Computed values

Formula & Case & Functional & Remark & Initial-state oxygen 1s core-electron binding energy minus its mean value in the film without defects [eV] & Initial-state chemical shift of the O 1s XPS binding energy from the same atom's defect-free value [eV] \\
\hline
amorphous InGaZnO4 (cooled at 270 K/ps) & O atom (bonded to 2 Ga and 1 Zn; 3.69 Å from the defect) at interstitial H (charge +1; as a hydroxyl; nearest metals Ga at 2.6 Å, Zn at 2.7 Å, In at 2.7 Å, In at 3.0 Å and In at 3.0 Å) & r2SCAN meta-GGA & not checked against measurements; a learned potential made the glass; includes a lasting rearrangement of the glass; without the cell's charged background, about 0.2 eV higher per unit of positive charge; with the core hole its sign may differ & 0.26 & 0.00 \\